Task: estimate the r²SCAN result for Mn4Rh3Pt (space group I4/mmm) (remark: the magnetic order is undecided).
Answer: largest site-resolved magnetic moment 3.81 μ_B, magnetization 0.00 T, absolute spin polarisation at the Fermi level 0.00 % and energy change from FM to the most stable non-FM ordering -1 meV per magnetic atom

Task: estimate the r²SCAN result for Ta3Ni2Ga (space group C2/m).
Answer: heat of formation -0.32 eV atom⁻¹

Q: What does r²SCAN give for Cu4MgO5 (space group I4/m)?
A: The shear modulus is 70 GPa and the Young's modulus (Y) is 177 GPa.

Task: estimate the r²SCAN result for the (111) surface plane of trüstedtite (trinickel tetraselenide).
Answer: WF 5.32 eV